[PBEsol] wurtzite MgSe, biaxially strained by +2.4% in the (10-10) plane, cell otherwise fixed: strain energy per atom = 9.248 meV atom⁻¹, average of the two in-plane principal stresses (tension taken as positive) = 2.307 GPa